chlorine-passivated Si0.5Ge0.5(100)-2×1 surface (one Cl on each dimer atom), Mo atom (in Cl2MoO2; bonded to 2 O and 2 Cl, and to Cl of the surface) of reacted MoO2Cl2 (turned into Cl3MoO2 (with Cl from the slab, on Si)), adsorption density 0.82 nm⁻²
functional: r2SCAN ΔSCF on r2SCAN+rVV10 geometries
remark: not checked against measurements; one random arrangement of the alloy; other products may be lower; less sure, as electrons probably drifted into a level that the hole pulls down; less sure for a transition metal in a compound
core-level Mo 3d5/2 binding-energy shift (relative to Mo bonded to 2 O and 2 Cl in gaseous MoO2Cl2): -2.60 eV
final-state (screening) part of the Mo 3d5/2 shift (relative to Mo bonded to 2 O and 2 Cl in gaseous MoO2Cl2): -3.54 eV